{"compound": "BrCuO₂Sr₂(112̄0)", "space_group": "R3̄m", "system": "8.0 Å film", "method": "PET-OMat-S (machine-learned potential)", "γ_surf [J m-2]": 0.58}
{"compound": "MoCS", "space_group": "Cmc21", "system": "(010) surface, 20.2 Å film", "method": "PBEsol", "γ_surf [J m-2]": 1.11}